Computed values

harmonic transition-state theory on rev-vdW-DF2 run on reaction NiCp2* → Ni(Cp)* + (Cp)* on Ni-terminated δ-Ni2Si(100) (axes b < a < c) (remark: this method missed its lab check on barriers; DFT didn't follow the whole path; the saddle is mainly another motion than the bond's breaking) finished: decadic logarithm of the forward rate coefficient in s⁻¹ at 200 °C = 7.1, decadic logarithm of the forward rate coefficient in s⁻¹ at 300 °C = 8.1, decadic logarithm of the forward rate coefficient in s⁻¹ at 400 °C = 8.8, lg(k_rev/s⁻¹) at 300 °C, site-normalised, unit coverages = -13.7, log10 of the reactive sticking probability at 300 °C = 0.0
PBEsol + transition-state theory with r2SCAN vibrations run on LaSi2 [I41/amd], 0.2 at.% excess Si (remark: the same calculation in r2SCAN missed its lab check on diffusion in compounds; leaves out a mechanism that could be faster; a lower path may exist) finished: activation energy for net-transport (non-tracer) diffusion of whole formula units in the basal plane at 300 °C = 3.50 eV, common logarithm of the basal-plane net-transport diffusivity (not the tracer value) of whole formula units in cm²/s at 100 °C = -49.3, common logarithm of the basal-plane net-transport diffusivity (not the tracer value) of whole formula units in cm²/s at 300 °C = -32.8, common logarithm of the basal-plane net-transport diffusivity (not the tracer value) of whole formula units in cm²/s at 400 °C = -28.2